DFT results

Crystal & Symmetry & Case & Method & Static relative permittivity & experimental value \\
\hline
10H-SiC & P3m1 & +0.5% uniaxial strain along [0001] & r²SCAN & 10.0 & SiC (4H, P63mc): static permittivity 10 (298 K, undoped) \\